Computed values

With HSE06, on r²SCAN's cells, we obtain for Cs2Te (Pnma) a dE_g/dP (HSE06) of 250.7 meV per GPa.

With r²SCAN+rVV10, we obtain for Pd3Se5Cl (P31m) a magnetization M of 0.00 μ_B/atom.

With HSE06, we obtain for BiPoCl (P3m1) a calculated Eg of 1.34 eV.

With r2SCAN, we obtain for GdAgCuI5 (C2) a magnetization M of 0.88 μ_B/atom.

Calculations on MnPdAu (Imm2) with r2SCAN yield a maximum local magnetic moment of 4.15 μB, a magnetization of 0.00 T, an unsigned degree of spin polarisation at EF of 0.0 % and a min(E_non-FM) − EFM of -64 meV per magnetic atom.

With r²SCAN+rVV10, we obtain for Cs2NiO3 (Cmc2_1) a magnetization M of 0.67 μ_B/atom.

Calculations on melilite-type Sr2ZnGe2O7 with r2SCAN yield a formation energy of -2.39 eV/atom.

Calculations on RbNiO2 (Cmcm) with r2SCAN yield a volume per atom of 19.3 A^3/atom.